Computed values

[r²SCAN] MoRu3 in P63/mmc, with the lattice vectors of MoCo3: frequency of the lowest Γ-point optical mode (negative values denote imaginary frequencies) = 184.6 cm⁻¹
[r²SCAN] Cu2CdSiSe2Te2 in C2: frequency of the lowest Γ-point optical mode (negative values denote imaginary frequencies) = 46.40 cm⁻¹
[PET-MAD-S 1.6 (machine-learned potential)] SrHfIr2Al in I-4m2: frequency of the lowest Γ-point optical mode (negative values denote imaginary frequencies) = 109.2 cm⁻¹
[r²SCAN] Ir2NiGa in P4/mmm: frequency of the lowest Γ-point optical mode (negative values denote imaginary frequencies) = 74.02 cm⁻¹
[GGA-PBEsol] CdHgSe2 in I-42d: frequency of the lowest Γ-point optical mode (negative values denote imaginary frequencies) = 24.44 cm⁻¹
[HSE] AlBNP in Pmm2, -3% biaxial strain in the (010) plane, other dimensions held: frequency of the lowest Γ-point optical mode (negative values denote imaginary frequencies) = 287.2 cm⁻¹
[HSE] V5Ge in Cmmm, at 5 GPa: frequency of the lowest Γ-point optical mode (negative values denote imaginary frequencies) = 143.5 cm⁻¹
[HSE] Ba3AlO in Pm-3m: frequency of the lowest Γ-point optical mode (negative values denote imaginary frequencies) = 40.15 cm⁻¹
[HSE] Cd2Zn2Se3Te in Pm, shear strain of +6.75% between the [001] and [010] directions: frequency of the lowest Γ-point optical mode (negative values denote imaginary frequencies) = 37.85 cm⁻¹
[GGA-PBEsol] CaYSe2 in P4/mmm: frequency of the lowest Γ-point optical mode (negative values denote imaginary frequencies) = 84.71 cm⁻¹, 300 K lattice-scattering resistivity in the basal plane = 22.00 micro-ohm cm, e-ph resistivity at 300 K (I ∥ c) = 18.01 micro-ohm cm, λ = 0.322, conduction-electron mean free path at 300 K = 9.407 nm
[GGA-PBEsol] Sb2Se3 in P21/m: frequency of the lowest Γ-point optical mode (negative values denote imaginary frequencies) = 39.01 cm⁻¹
[r²SCAN] ZnTe in P6422: frequency of the lowest Γ-point optical mode (negative values denote imaginary frequencies) = 52.08 cm⁻¹
[HISS] Ti3C2N in I4/mmm: frequency of the lowest Γ-point optical mode (negative values denote imaginary frequencies) = 277.1 cm⁻¹
[r²SCAN] tetragonal HfO2: frequency of the lowest Γ-point optical mode (negative values denote imaginary frequencies) = 68.98 cm⁻¹, orientation-averaged phonon thermal conductivity at 300 K = 4.295 W/(m·K), basal-plane (⊥ c) lattice thermal conductivity at T = 300 K = 4.587 W/(m·K), lattice thermal conductivity κ_L along c at 300 K = 3.711 W/(m·K), isotropic average of the lattice thermal conductivity tensor at 300 K in the absence of isotopic disorder = 4.298 W/(m·K); vs measured: HfO2 (phase not stated): thermal conductivity = 1.73 W/(m K) (ceramic, density 9.0 g/cm3), thermal conductivity = 1.73 W/(m K) (ceramic), thermal conductivity = 1.14 W/(m K) (298 to 698 K)
[GGA-PBEsol] RbAg2YCl6 in R-3: frequency of the lowest Γ-point optical mode (negative values denote imaginary frequencies) = 30.73 cm⁻¹, mean clamped-ion dielectric constant = 2.958, long-wavelength index of refraction (isotropic average) = 1.720, optical birefringence (extraordinary minus ordinary) = -0.201
[r²SCAN] ScHfRh2 in Fm-3m: frequency of the lowest Γ-point optical mode (negative values denote imaginary frequencies) = 128.5 cm⁻¹
[DFT-LDA] SrAg5 in F-43m, at 2 GPa: frequency of the lowest Γ-point optical mode (negative values denote imaginary frequencies) = 55.34 cm⁻¹
[SevenNet-l3i5 (machine-learned potential)] HfNbSnC in P-3m1: frequency of the lowest Γ-point optical mode (negative values denote imaginary frequencies) = 41.33 cm⁻¹
[GGA-PBEsol] Sc3IrGa5 in P-62m: frequency of the lowest Γ-point optical mode (negative values denote imaginary frequencies) = 102.3 cm⁻¹, 300 K lattice-scattering resistivity in the basal plane = 27.93 micro-ohm cm, e-ph resistivity at 300 K (I ∥ c) = 24.65 micro-ohm cm, λ = 0.217, conduction-electron mean free path at 300 K = 9.398 nm
[AM05] rock-salt ZrN in Fm-3m, +4.5% shear strain between [001] and [110]: frequency of the lowest Γ-point optical mode (negative values denote imaginary frequencies) = 490.6 cm⁻¹
[PET-OMAD-S+D3(BJ) (machine-learned potential)] SiSSe in Ima2, (010) in-plane biaxial strain of -1% (remark: doubtful: it relaxed to a cell whose proportions differ from the given one's by over 8%): frequency of the lowest Γ-point optical mode (negative values denote imaginary frequencies) = 62.53 cm⁻¹
[r²SCAN] V3Mo2 in R-3m, uniaxially strained by -2.25% along [0001], zero transverse strain: frequency of the lowest Γ-point optical mode (negative values denote imaginary frequencies) = 214.3 cm⁻¹
[GGA-PBEsol] ZrNi2Cd3 in P6/mmm: frequency of the lowest Γ-point optical mode (negative values denote imaginary frequencies) = -60.17 cm⁻¹
[MACE-MPA-0+D3(BJ) (machine-learned potential)] CsRbPtH2 in R3m: frequency of the lowest Γ-point optical mode (negative values denote imaginary frequencies) = 54.13 cm⁻¹
[MACE-MPA-0 (machine-learned potential)] SrCaZr2O6 in Imm2, with the lattice vectors of SrCaTi2O6: frequency of the lowest Γ-point optical mode (negative values denote imaginary frequencies) = -111.2 cm⁻¹
[GGA-PBEsol] BaZnCd3 in I4mm: frequency of the lowest Γ-point optical mode (negative values denote imaginary frequencies) = 56.34 cm⁻¹
[SG4] LiCuTe in F-43m: frequency of the lowest Γ-point optical mode (negative values denote imaginary frequencies) = 120.4 cm⁻¹, optical birefringence (extraordinary minus ordinary) = 0.000
[SevenNet-l3i5 (machine-learned potential)] Na2MoO2S2 in C2/c: frequency of the lowest Γ-point optical mode (negative values denote imaginary frequencies) = 50.52 cm⁻¹
[r²SCAN] Rh3Sn in I4/mmm, (100) in-plane biaxial strain of -2%: frequency of the lowest Γ-point optical mode (negative values denote imaginary frequencies) = 140.2 cm⁻¹
[r²SCAN] MnPd2In in Fm-3m: frequency of the lowest Γ-point optical mode (negative values denote imaginary frequencies) = 113.6 cm⁻¹
[GGA-PBEsol] In3AlAs4 in I-42m: frequency of the lowest Γ-point optical mode (negative values denote imaginary frequencies) = 54.33 cm⁻¹, orientation-averaged phonon thermal conductivity at 300 K = 13.64 W/(m·K), basal-plane (⊥ c) lattice thermal conductivity at T = 300 K = 14.03 W/(m·K), lattice thermal conductivity κ_L along c at 300 K = 12.85 W/(m·K), isotropic average of the lattice thermal conductivity tensor at 300 K in the absence of isotopic disorder = 13.65 W/(m·K)
[PET-OMAD-S+D3(BJ) (machine-learned potential)] LiLa2NbO6 in P21/c: frequency of the lowest Γ-point optical mode (negative values denote imaginary frequencies) = 78.02 cm⁻¹